Calculated properties

[PET-OMat-S (machine-learned potential)] zinc indium selenide (ZnIn₂Se₄), Cu(Zn) center in a sheet, 1/4 substitution: ΔE_sub = 1.4 eV
[optPBE-vdW] GeSiC [No. 8], B(C) center (site 1 of 2), 1/12 substitution (remark: doubtful: it includes the strain energy of another functional's geometry): ΔE_sub = -1.3 eV